First-principles data

Q: What does HSE06 on r²SCAN geometries give for an O atom (bonded to 1 Ga and 2 Zn at 1.79 to 1.97 Å) in amorphous InGaZnO₄ generated with a cooling rate of 3 K/ps (defect-free, quenched sample 4) (remark: such values missed their lab check; a learned potential made the glass)?
A: The ¹⁷O quadrupole coupling constant (C_Q) is 5.50 MHz.